Computed values

At the PBEsol+DMFT level, MgPt2Ni (P4/mmm) shows a largest long-lived d-shell local moment in the paramagnetic state of 0.419 μ_B and a maximum short-time (τ = 0) d-shell moment of 1.033 μ_B.
According to PBEsol+DMFT, Fe replacing Co (FeCo) in Mn2CoAl2B2 (Cmmm) (on 1 of 5 sublattice sites) has a largest long-lived d-shell local moment in the paramagnetic state of 0.437 μ_B and a maximum short-time (τ = 0) d-shell moment of 1.866 μ_B.